formula & space group & case & theory & remark & result \\
\hline
m-ZrO2 & - & tantalum substituting for zirconium, spin-polarized, total moment 0 μB at charge state +1 and 1 μB at charge state 0 & HSE06 & the host also self-traps holes; such energies were too low in their lab check & vertical PL energy, valence band hole captured by the defect at q = 0 3.77 eV \\
acid hydrolysis of the In–P bond in the InP cluster model InCl2(H2O)-PH2 by aqueous H3O⁺ & - & 3 extra explicit H2O, [etchant] = 1 M, hydrolysis pathway & LC-ωPBE-D3(BJ)/SMD//B3LYP-D4 & this method missed its lab check; includes the metal's uptake of water; the metal may hold too few waters & free energy of transition state TS1 above the separated reactants, transfer of 2 H, 25 °C 53.9 kJ/mol \\
an O vacancy near the interface of HfO2/SiO2 on Si(110) & - & 0.5 Å into the amorphous SiO2 from interface 1, the upper (110) face of Si against SiO2, total charge +1, reaction: among the atoms of Si-H-Si, a step that breaks Si-H and forms Si-Si and O-H & r2SCAN & one path at one site in one model; the products have a lower arrangement; not checked against measurements & energy of the final state relative to the initial state 0.43 eV \\
AlEt3 adsorbed on bare bixbyite Y2O3(111) & - & not dissociated, surface concentration 0.52E14 cm-2 & RPBE-D3//r²SCAN+rVV10 & not checked against measurements; counts from the monomer, though the vapour can be largely dimers & energy of adsorption, negative when adsorption is favorable -2.81 eV \\
oxygen-vacancy–nitrogen complex near the interface of Al2SiO5-capped GaN(0001) & - & Ga-face (0001) GaN/a-Al2SiO5 interface 1, 0.8 Å into the Al2SiO5 & HISS & one site in one model; a lower structure may be missing; not checked against measurements & dissociation energy for release of a free N atom, defect charge q = +2 in both initial and final states 2.21 eV; N binding energy Eb (free-atom reference, EF at the GaN VBM, positive = bound) 2.30 eV; binding energy with respect to free atomic nitrogen for a mid-gap Fermi level in GaN (positive means favourable) 3.12 eV \\
ZnO & P63mc & wurtzite structure, in uniaxial strain normal to (10-10), lateral lattice held & r2SCAN & - & volume strain εV in tension at ε = 1.2% 1.2 %; volume strain εV in tension at ε = 3% 3.0 %; volume strain εV in tension at ε = 6% 6.0 %; volume strain εV in tension at ε = 9% 9.0 %; volume strain εV in tension at ε = 12% 12.0 %; volume strain εV in tension at ε = 15% 15.0 % \\
amorphous In-Ga oxide (In:Ga = 1:1) & - & Ga atom (bonded to 4 O; to 5 O without the defect; 2.37 Å from the defect) at an O vacancy holding two H (charge +2; as one H on metal and a hydroxyl; the missing O was bonded to 3 In and 1 Ga; nearest metals In at 2.0 Å, In at 2.2 Å, Ga at 2.4 Å, In at 2.8 Å and In at 3.8 Å) & r2SCAN & not checked against measurements; a learned potential made the glass; without the cell's charged background, about 0.2 eV higher per unit of positive charge; with the core hole its sign may differ & initial-state Ga 1s core-level binding energy shift relative to the Ga average in the defect-free film 0.43 eV; initial-state Ga 1s core-level binding energy shift relative to the same atom in the defect-free structure 0.39 eV \\
product complex for the gas-phase protonolysis reaction ZrF3I + HI → ZrF2I2 + HF & - & singlet spin state & PBE0-D3(BJ)//ωB97X-D3(BJ) & not checked against measurements & H − H(separated reactants) at 298 K 1.4 kJ/mol \\
gas-phase reaction H2O + SiCl(OSiH3)3 → HCl + Si(OH)(OSiH3)3 & - & second reactant: a molecular model of a chloride; surface modeled: silica & transition-state theory with Eckart tunneling on CCSD(T)//ωB97X-D3(BJ) & not checked against measurements & log10 k at 100 °C (high-pressure limit, k in cm³ molecule⁻¹ s⁻¹) -26.2; log10 k at 200 °C (high-pressure limit, k in cm³ molecule⁻¹ s⁻¹) -23.6; log10 k at 300 °C (high-pressure limit, k in cm³ molecule⁻¹ s⁻¹) -21.9; log10 k at 400 °C (high-pressure limit, k in cm³ molecule⁻¹ s⁻¹) -20.7 \\
the aqueous cleavage of the Hf-O bond of Hf(OH)F2-OHf(OH)3 (a cluster model of HfO2) by HF & - & 3 further explicit waters, etchant at 1 mol/L, a path on which the metal first binds the new group & LC-ωPBE-D3(BJ)/SMD//B3LYP-D4 & this method missed its lab check; the change with temperature is unreliable; the metal has fewer neighbors than in many solids, so may react far more easily than its film; the metal may hold too few waters; ωB97M-V's barriers on metals are below measured ones; forms with a further bridge, which can be much lower, were left out & base-10 logarithm of the per-bond Eyring rate in s⁻¹ at 80 °C and an etchant concentration of 1 mol L⁻¹ 3.2 \\
gas-phase conversion of IrH2F4 to IrH3F3 via protonolysis by H2 with release of HF & - & - & ωB97X-D3(BJ) & a species has a lower, rearranged form; a species is a high-lying quartet, not what would really form & ΔS_rxn at 298 K and 1 bar 31.7 J/(mol K); zero-point vibrational energy contribution to the heat of reaction 11.9 kJ/mol \\
decomposition of NH3* to NH2* + H* on the (321) surface of molybdenum precovered with ethylbenzene at 1.2 molecules per square nanometer & - & 1.67 nm² cell, PhEt: ethylbenzene & optB88-vdW//rev-vdW-DF2 & the same calculation in rev-vdW-DF2 missed its lab check on clean surfaces' barriers & forward barrier Ea,fwd, referenced to the adsorbed reactant 0.59 eV; reverse activation barrier from the separately adsorbed products 2.04 eV \\
amorphous In-Zn oxide (In:Zn = 5:1) & - & O atom (bonded to 2 In and 1 Zn; 2.79 Å from the defect) at an O vacancy (charge +2; the missing O was bonded to 2 In and 2 Zn; nearest metals Zn at 2.3 Å, In at 2.4 Å, In at 2.4 Å, Zn at 2.7 Å and In at 3.8 Å) & HSE06 on r²SCAN geometries & such values missed their lab check; a learned potential made the glass & NQCC C_Q for ¹⁷O 5.11 MHz \\
m-HfO2 & - & sulfur substituting for oxygen neighboring magnesium substituting for hafnium, charge +1, spin 1/2, on the O site with 3 Hf at a mean 2.08 Å, about C1 symmetry, nucleus: O with 3 Hf at 2.10 to 2.18 Å and 1 Mg at 2.13 Å, 2.92 Å from the atom with the most spin & PBEsol on HSE06 geometries & this charge is never the stable one; the sign means little, as η is near 1 & electric quadrupole interaction constant eQV_zz/h of O-17 1.01 MHz \\
wurtzite ZnO with Al on 4.17% of the cation sites and compensating vacancies on 2.08% of the cation sites & - & stress-free, one quasi-random Zn45Al2O48 cell & r²SCAN+rVV10 & this method missed its lab check & optical dielectric constant normal to the c-axis 4.22; high-frequency dielectric constant parallel to the c axis 4.28 \\
anatase TiO2 & I41/amd & Cr on Ti's site, net spin 1 μB at charge +1 and 2 μB at charge 0 & HSE06 & such values missed their lab check & ΔE_rel at q = +1, initial geometry q = 0 1.05 eV; Huang–Rhys factor on the q = +1 potential energy surface, starting from the q = 0 structure 23; effective phonon energy ħΩ in charge state +1, along the +1/0 configuration coordinate 39 meV; ΔE_rel at q = 0, initial geometry q = +1 1.31 eV; Huang–Rhys factor on the q = 0 potential energy surface, starting from the q = +1 structure 30; effective phonon energy ħΩ in charge state 0, along the +1/0 configuration coordinate 39 meV \\